Simulation summary

| crystal | symmetry | method | result |
|---|---|---|---|
| Co2Cs2MgSe4 | P42/nnm, No. 134 | r²SCAN+rVV10 | average volume per atom 27.5 Å³ per atom |
| Mg2Si (magnesium silicide) | Fm-3m, No. 225 | r²SCANh | magnetic moment 0.00 μB/atom |